Crystal  Symmetry  System  Theory  Remark  Result
monoclinic HfO2  P21/c  F on O's site next to Lu on Hf's site, charge -1, spin 1/2, on the O site with 3 Hf at a mean 2.08 Å, about C1 symmetry, nucleus: Hf with 7 O at 2.04 to 2.24 Å, 3.53 Å from the atom with the most spin  DFT-HSE06  hardly checked against measurements for such a metal; the orbital term is left out, and may be large; the isotropic part lacks core polarization  isotropic component of the ¹⁷⁷Hf hyperfine tensor 12.3 MHz; dipolar ¹⁷⁷Hf hyperfine coupling constant T (A∥ = a_iso + 2T) -0.35 MHz
diffusion of the pair of substitutional Ta and a vacancy on Al sites along the Σ5 (310)[001] symmetric tilt grain boundary in CsCl-type IrAl  -  -  DFT-r2SCAN  not checked against measurements  defect segregation energy with respect to bulk IrAl (negative = bound) -1.20 eV
gaseous B(CF3)3  -  name: tris(trifluoromethyl)borane  G0W0@ωB97X-D3(BJ)//ωB97X-D3(BJ)  -  ionisation energy of occupied level 1, counted from the highest, degenerate levels grouped 13.9 eV; ionisation energy of occupied level 2, counted from the highest, degenerate levels grouped 16.0 eV; ionisation energy of occupied level 3, counted from the highest, degenerate levels grouped 16.0 eV; ionisation energy of occupied level 4, counted from the highest, degenerate levels grouped 16.6 eV; ionisation energy of occupied level 5, counted from the highest, degenerate levels grouped 17.6 eV
amorphous In-Ga-Zn-O (In:Ga:Zn = 1:1:2)  -  O atom (of those within 4 Å) whose 1s level changes most at an O vacancy (charge +2)  r²SCAN with half a core hole  such values missed their lab check; a learned potential made the glass; some sites aren't minima in HSE06; most sites include a lasting rearrangement of the glass  shift in the O K-edge absorption threshold from that of the same atom with no defect, average of the 3 sites with bonds to 2 indium and 2 zinc atoms 0.08 eV; shift of the O K-edge absorption onset relative to the same atom without the defect, mean over the 3 sites bonded to 1 In, 1 Ga and 1 Zn -0.40 eV; shift of the O K-edge absorption onset relative to the same atom without the defect, mean over the 5 sites bonded to 1 In, 1 Ga and 2 Zn -0.36 eV; first-moment (centroid) shift ΔE of the O K-edge absorption versus the same atom in the defect-free host, mean for 35 sites -0.09 eV; defect-induced shift of the O K-edge XAS centroid for the same atom (lowest of 35 sites) -0.73 eV; change in centroid energy of an atom's O K-edge absorption on introducing the defect, highest of 35 sites 0.66 eV
Ge on Ta's site in amorphous Ni50Ta50  -  mean over sites  RPBE on r²SCAN geometries  not checked against measurements; a learned potential made the glass; only 2 sites gave a value  substitutional formation energy referenced to bulk Ge and bulk Ta -0.48 eV
clean TiN(100) slab  -  F atom (in F4W; bonded to W, and to Ti of the surface; one of 4 alike) of the adsorbed product of the step WF5* → WF4* + F* (earlier: WF6 dissociates at its bond to F), θ = 0.86 nm⁻²  RPBE ΔSCF on r²SCAN+rVV10 geometries  its lab check passed, but had no case like this; the product may have lower forms  F 1s core-level binding energy (CLBE, Fermi-level reference, aligned to one measured peak) 685.08 eV
amorphous InZnO_x (In/Zn = 2/1)  -  Zn atom (bonded to 5 O; to 4 O without the defect; 2.28 Å from the defect) at interstitial H (charge +1; as a hydroxyl; nearest metals Zn at 2.3 Å, Zn at 2.4 Å, In at 2.7 Å, Zn at 2.9 Å and In at 2.9 Å)  DFT-r2SCAN  not checked against measurements; a learned potential made the glass; without the cell's charged background, about 0.2 eV higher per unit of positive charge; with the core hole its sign may differ  Zn 1s BE shift (initial state only) vs. mean Zn BE of the defect-free film 0.21 eV; Zn 1s binding energy shift in the initial-state approximation, relative to the same atom without the defect 0.04 eV
rhombohedral LaAlO3  R-3c  Co on the Al site (CoAl)  DFT-r2SCAN  -  unpaired electron number in the q = +2 state 2; unpaired electron number in the q = +1 state 1; unpaired electron number in the q = 0 state 0.0; unpaired electron number in the q = -1 state 3; unpaired electron number in the q = -2 state 2; on-site magnetic moment of Co in the +2 charge state, integrated over the PAW sphere 1.37 μ_B
gaseous Ir(Me-amd)(C2H4)  -  name: (N,N'-dimethylacetamidinato)(ethylene)iridium  binary-encounter-Bethe (BEB) theory on G0W0 levels//ωB97X-D3(BJ)  not checked against measurements  maximum total electron-impact ionization cross section 31.9 Å²; peak position of the electron-impact ionization cross section 69 eV
amorphous InGaO_x (In/Ga = 1/1)  -  O atom (bonded to 1 In and 2 Ga; 1.79 Å from the defect) at an O vacancy holding one H (charge +1; as H on metal; the missing O was bonded to 1 In and 2 Ga; nearest metals Ga at 1.6 Å, In at 2.1 Å, Ga at 2.1 Å, In at 3.5 Å and Ga at 3.7 Å)  DFT-r2SCAN  not checked against measurements; a learned potential made the glass; without the cell's charged background, about 0.2 eV higher per unit of positive charge; with the core hole its sign may differ  O 1s BE shift (initial state only) vs. mean O BE of the defect-free film 0.25 eV; O 1s binding energy shift in the initial-state approximation, relative to the same atom without the defect 0.67 eV
TiCl adsorbate on the Si/Ti-terminated Ti5Si3(0001) facet  -  -  r²SCAN+rVV10//rev-vdW-DF2  the same calculation in rev-vdW-DF2 missed its lab check; run without spin, with rev-vdW-DF2's change with spin added  formation energy (reference species: Ti(s), HCl(g), H2(g)) -2.54 eV
diamond (C)  -  substitutional S atom (SC), charge -1, spin 1/2, about C2v symmetry, nucleus: S with 4 C at 1.71 to 1.80 Å, part of the defect and with the most spin  r²SCAN on HSE06 geometries  probably depends on the cell's size  ³³S quadrupolar coupling constant C_Q 12.7 MHz; net unpaired spin inside the atomic Voronoi polyhedron 0.265 electrons
β-Si3N4  -  pair made of O on the N site and Hf on the Si site (ON–HfSi), charge 0, spin 1/2, on the N site with 3 Si at a mean 1.73 Å, about Cs symmetry, nucleus: Si with 4 N at 1.66 to 1.76 Å, 3.05 Å from the atom with the most spin, mean of 2 alike  r²SCAN on HSE06 geometries  this charge is never the stable one  net unpaired spin inside the atomic Voronoi polyhedron 0.015 electrons
SiO2(101) (α-cristobalite) with 4.9 F nm⁻²  -  ligand transfer F* + TiBr4 → Br* + TiFBr3, which hands Br to a top Si atom (originally bonded to 3 O and 1 F), 1.63 nm² surface cell  RPBE//r²SCAN+rVV10  r2SCAN+rVV10 missed its lab check on barriers  reaction barrier with respect to the adsorbed reactant 1.65 eV; E_TS relative to the separated reactants 1.89 eV; energy barrier of the back reaction from the adsorbed products 1.26 eV; highest overall barrier between any state and a later state, with the desorption step counted 1.89 eV
VC  Fm-3m  under uniaxial tension along [100], all other stress components relaxed  DFT-r2SCAN  past the first instability in r2SCAN  shortest interatomic distance d(V–C) at the highest stress for pairs that were neighbours before straining 2.02 angstrom; maximum V–C bond length at peak stress (bonds as defined in the unstrained crystal) 2.43 angstrom
low-density a-InGaZnO4 (ρ = 4.75 g/cm³)  -  O atom (bonded to 2 In and 1 Ga; 3.86 Å from the defect) at an O vacancy (charge +2; the missing O was bonded to 2 In and 1 Ga; nearest metals Ga at 2.1 Å, In at 2.3 Å, In at 3.2 Å, In at 3.2 Å and Zn at 4.0 Å)  HSE06 on r²SCAN geometries  such values missed their lab check; a learned potential made the glass; includes a lasting rearrangement of the glass  ¹⁷O QCC (C_Q) 4.05 MHz
amorphous InZnO_x (In/Zn = 1/3)  -  Zn atom (bonded to 4 O; 2.51 Å from the defect) at interstitial H (charge -1; as a hydroxyl; nearest metals Zn at 2.5 Å, Zn at 2.6 Å, Zn at 2.7 Å, Zn at 2.7 Å and In at 2.9 Å)  DFT-r2SCAN  not checked against measurements; a learned potential made the glass; it may ionize in a larger cell; metals trap two of the electrons, and in HSE06 such forms are almost never as stable as charge +1; includes a lasting rearrangement of the glass; without the cell's charged background, about 0.2 eV higher per unit of positive charge; with the core hole its sign may differ  Zn 1s BE shift (initial state only) vs. mean Zn BE of the defect-free film 0.31 eV; Zn 1s binding energy shift in the initial-state approximation, relative to the same atom without the defect 0.51 eV
Si  -  pair made of a lattice vacancy and a substitutional Bi atom (VSi–BiSi), charge 0, spin 1/2, about Cs symmetry, nucleus: Si with 3 Si at 2.34 to 2.35 Å and 1 Bi at 2.71 Å, 4.57 Å from the atom with the most spin  DFT-HSE06  the ground state is unsure; may be spin-contaminated; rough, as it's sensitive to the k-mesh; the isotropic part lacks core polarization  smallest-magnitude principal value of the ²⁹Si hyperfine tensor 27.2 MHz; ²⁹Si hyperfine parameter A_2 (principal values ordered by magnitude) 27.5 MHz; ²⁹Si HF tensor principal value A_ii (largest in magnitude) 56.9 MHz
MoOCl4 + HBr → Mo(OH)BrCl4 (addition, gas phase)  -  -  PBE0-D3(BJ)//ωB97X-D3(BJ)  not checked against measurements  enthalpic barrier at 298 K from infinitely separated reactants along the singlet reaction path 89.3 kJ/mol
Al  Fm-3m  In solute atom at the (111) surface, In substituting for a mid-terrace surface Al atom on unreconstructed vicinal (332), close-packed B-type steps (triangular microfacet), terrace width 13.1 Å, one In per 8.5 Å of step  DFT-PBEsol  -  z − z(unrelaxed terrace) 0.67 angstrom; shortest In-Al interatomic distance 2.93 angstrom
borophosphosilicate glass (Si28B6P4O75, B:P:Si = 3:2:14)  -  reaction Si-O + HCl → Si-Cl + H-O of one molecule with one Si-O bond, at a typical Si–O–Si linkage of 138°, breaking bond 1.6 Å, target Si bonded to 4 O, leaving O to 2 Si  rev-vdW-DF2 on r²SCAN+rVV10 geometries  not checked against measurements; the glass is a bond-switching model  pre-reactive complex energy relative to the separated reactants (free molecule and empty glass) -0.35 eV
amorphous InZnO_x (In/Zn = 1/2)  -  O atom (bonded to 2 In and 2 Zn at 1.96 to 2.24 Å), pristine structure from quench run 3  LAK on r²SCAN geometries  such values missed their lab check; a learned potential made the glass  ¹⁷O QCC (C_Q) 2.61 MHz
HfZrO4  Pc  Ag on Hf's site, net spin 1 μB at charge -2 and 0 μB at charge -3  DFT-r2SCAN  such energies were too low in their lab check  vertical emission energy for radiative electron capture at charge state -2 1.31 eV; vertical optical ionization energy, electron to the conduction band, initial charge state -3 3.14 eV
OH/H-terminated Ge(100)-(2×1) (one of each per dimer, all OH on the same side of the dimer row)  -  surface O atom (bonded to H and Ge, and to In of the adsorbate; 0.1 Å below the adsorbate-free surface's top heavy atom) beside the adsorbed product of the step O-H* + InMe3 → O-InMe2* + CH4, θ = 0.78 nm⁻²  r²SCAN ΔSCF on r²SCAN+rVV10 geometries  its lab check passed, but had no case like this; the product may have lower forms  O 1s core ionization energy (relative to the vacuum level of the surface with no adsorbate, calibrated using one experimental peak) 536.83 eV